Calculated properties

When NbWO4 (niobium tungsten oxide) (space group I4_1md, No. 109) is calculated with optB86b-vdW, the magnetic moment is 0.00 μB per atom.
When intermetallic Nb3W (space group Fm-3m, No. 225) is calculated with DFT-r2SCAN, the magnetic moment is 0.00 μB per atom.
We ran PBE0 on Ba9Si12O15(CN2)6N8 (space group P1, No. 1) and found that its magnetic moment is 0.00 μB per atom.
When Sr3LaP3 (strontium lanthanum phosphide) (space group R3c, No. 161) is calculated with r2SCAN+rVV10, the magnetic moment is 0.00 μB per atom.
We ran r2SCAN+rVV10 on intermetallic LiTiIrSn (space group F-43m, No. 216) and found that its magnetic moment is 0.00 μB per atom.
We ran DFT-HSE06 on Zn2BeTe3 (space group Cc) and found that its magnetic moment is 0.00 μB per atom.
We ran DFT-r2SCAN on SrB2O4 (space group Pccn) and found that its magnetic moment is 0.00 μB per atom.
We ran DFT-r2SCAN on intermetallic LaMg4Pd (space group Pmma, No. 51) and found that its magnetic moment is 0.00 μB per atom.
When Mg8Ti3TaCO7N4 (space group P63mc) is calculated with DFT-r2SCAN, the magnetic moment is 0.00 μB per atom.
When NaGaTe2 (sodium gallium telluride) (space group Pmc2_1, No. 26) is calculated with DFT-r2SCAN, the magnetic moment is 0.00 μB per atom.
We ran r2SCAN+rVV10 on TlSbSe2 (space group C2/c) and found that its magnetic moment is 0.00 μB per atom.
When LiScSi (space group Pnma) is calculated with DFT-r2SCAN, the magnetic moment is 0.00 μB per atom.
We ran DFT-r2SCAN on Sc4Ti3O12 (space group R3m) and found that its magnetic moment is 0.00 μB per atom.
We ran r2SCAN+rVV10 on TlMo3Te3 (thallium molybdenum telluride) (space group P6_3/m, No. 176) and found that its magnetic moment is 0.00 μB per atom.
We ran DFT-r2SCAN on AlF3 (space group P4/nmm) and found that its magnetic moment is 0.00 μB per atom.
When Ti9Ge4Si3 (space group I-42m, No. 121) is calculated with DFT-PBEsol, the magnetic moment is 0.00 μB per atom.
When Sc5GeTe5 (space group C2/m, No. 12) is calculated with r2SCAN+rVV10, the magnetic moment is 0.00 μB per atom.
When Gd2HfO5 (space group Cmcm) is calculated with DFT-r2SCAN, the magnetic moment is 0.00 μB per atom.
When intermetallic ZnGa3Al3 (space group R3, No. 146) is calculated with DFT-PBEsol, the magnetic moment is 0.00 μB per atom.
We ran DFT-r2SCAN on Pt16Sn16S15 (platinum tin sulfide) (space group P1, No. 1) and found that its magnetic moment is 0.00 μB per atom.
When BiPd3Te2 (bismuth palladium telluride) (space group P6_3/mmc, No. 194) is calculated with r2SCAN+rVV10, the magnetic moment is 0.00 μB per atom.
We ran rev-vdW-DF2 on In2Sb2Te3 (space group R-3m) and found that its magnetic moment is 0.00 μB per atom.
When intermetallic LiNb6Ir (space group Pm-3, No. 200) is calculated with DFT-r2SCAN, the magnetic moment is 0.00 μB per atom.
When FeV3O8 (iron vanadium oxide) (space group P1, No. 1) is calculated with r2SCAN+U, the magnetic moment is 0.25 μB per atom.